Ca2PdAgP2 (P-6m2), on the lattice of Ca2PdCuP2
functional: DFT-r2SCAN
bulk resistivity at room temperature: 14.3 uOhm cm

RhSn2 (I4/mcm), +1% biaxial strain in the (001) plane
functional: DFT-HSE06
remark: without LO-TO splitting
highest phonon wavenumber at q = 0 (without LO–TO splitting): 237 1/cm

CoNi2Ga (P4/mmm, #123)
functional: DFT-HSE06
remark: doubtful
ΔEf: -0.31 eV per atom

MoRu4Al3 (P4/mmm, #123)
functional: r2SCAN+rVV10
density of electronic states g(E) within roughly 0.2 eV on either side of the Fermi level: 0.339 states/eV per atom

V5Ni (P2/m, #10), biaxially strained by +0.5% in the (001) plane
functional: DFT-r2SCAN
density of electronic states g(E) within roughly 0.2 eV on either side of the Fermi level: 1.192 states/eV per atom

TiRu2RhAl2 (Cmmm)
functional: DFT-PBEsol
density of electronic states g(E) within roughly 0.2 eV on either side of the Fermi level: 0.404 states/eV per atom
isotropic shear modulus μ (Hill approximation): 113.9 GPa
modulus of elasticity (Hill average): 291.8 GPa
isotropically averaged Drude plasma energy: 4.660 eV
product of resistivity and electron mean free path, averaged over directions: 13.77 10⁻¹⁶ Ω m²
VRH Poisson's ratio: 0.281

Cu3Au-type MnNi3, uniaxial strain ∥ [110]: +2%, transverse dimensions constant
functional: DFT (LDA)
net magnetic moment μ: 1.24 μB/atom
experimental value: unstrained MnNi3 (Cu3Au type, Pm-3m): saturation moment per atom 1.1 μB (0 K, ordered)

ordered Rb0.5Li0.5Cl (P4/nmm, #129)
functional: DFT-PBEsol
atomic volume: 25.3 A^3/atom

In2GaAl2As5 (Imm2)
functional: DFT-HSE06
theoretical lowest direct bandgap: 1.372 eV

ordered Ga0.25Al0.75P0.25As0.75 (Amm2, #38)
functional: PBEsol+D3(BJ)
atomic volume: 21.8 A^3/atom

MoCu6Zn (P4/mmm, #123)
functional: MACE-MPA-0 (machine-learned potential)
lowest zone-center optical phonon frequency (negative if imaginary): 111.9 1/cm

Ag4Pd4Ge (I4/mmm, #139)
functional: MACE-MPA-0 (machine-learned potential)
isotropic shear modulus μ (Hill approximation): 30.97 GPa
modulus of elasticity (Hill average): 84.75 GPa
elastic modulus C11: 196.3 GPa
elastic modulus C12: 61.09 GPa
elastic modulus C13: 83.27 GPa
elastic modulus C33: 129.7 GPa

Mg6CdO7 (R-3m, #166)
functional: mBJ
theoretical lowest direct bandgap: 4.139 eV

Cs2AcLaTeS3 (Pm, #6)
functional: MACE-MPA-0+D3(BJ) (machine-learned potential)
isotropic shear modulus μ (Hill approximation): 18.32 GPa
modulus of elasticity (Hill average): 46.46 GPa
VRH Poisson's ratio: 0.268
longitudinal wave velocity of the polycrystalline aggregate: 3.382 km/s
isotropic aggregate VS: 1.904 km/s
Debye temperature from elastic wave velocities: 192.5 K

MnInAl2 (I4/mmm, #139)
functional: DFT-PBEsol
bulk modulus B: 103 GPa

Ti3CoIr2Al6 (Cmmm, #65), 15 GPa
functional: vdW-DF
density of electronic states g(E) within roughly 0.4 eV on either side of the Fermi level: 0.600 states/eV per atom

ordered HgS0.25Se0.25Te0.5 (I-42m, #121)
functional: BEEF-vdW
theoretical band gap Eg: 0.00 eV

CdBeSSe (Pmn2_1, #31)
functional: DFT-r2SCAN
lowest zone-center optical phonon frequency (negative if imaginary): 46.47 1/cm
ε∞ (isotropic average): 5.625
orientationally averaged refractive index in the long-wavelength limit: 2.372

Mg3BN3 (P4/mmm, #123), uniaxial strain ε = -2.4% along [001]
functional: DFT-r2SCAN
a-axis length: 3.098 Å
unit-cell parameter c: 7.654 Å
volumetric mass density: 2.842 g cm⁻³
average nearest-neighbor distance ⟨dNN⟩: 1.733 Å
d_min(N–first shell): 1.336 Å
longest N–X distance (X = first-shell neighbor): 2.191 Å
experimental value: Mg3BN3 (tetragonal, high-pressure phase): density 2.75 g/cm³

Cu2AlBS4 (I-4, #82)
functional: DFT-HSE06
theoretical band gap Eg: 3.02 eV

Mg3BeN2O (P4/mmm)
functional: MACE-MPA-0 (machine-learned potential)
atomic volume: 10.3 A^3/atom

Pd2B (Pnnm, #58), uniaxial strain ∥ [001]: +2%, transverse dimensions constant
functional: PET-OMat-S (machine-learned potential)
lowest zone-center optical phonon frequency (negative if imaginary): 65.27 1/cm

ordered Al0.25In0.75N (Pm-3m, #221)
functional: DFT-HSE06
theoretical band gap Eg: 1.69 eV

TiSn3SSe7 (P3m1)
functional: r2SCAN+D3(BJ)
remark: without LO-TO splitting
highest phonon wavenumber at q = 0 (without LO–TO splitting): 327 1/cm